## Al5Co2Rh3 in P2/m
PET-OMat-S (machine-learned potential) results
Voigt–Reuss–Hill shear modulus: 92.68 GPa
polycrystalline Young's modulus (Hill): 237.6 GPa
maximum zone-centre phonon frequency ω_max of the modelled cell: 389.9 cm-1
Hill-averaged Poisson ratio: 0.282
polycrystalline longitudinal sound velocity: 6.471 km/s
speed of sound (shear waves, polycrystal): 3.566 km/s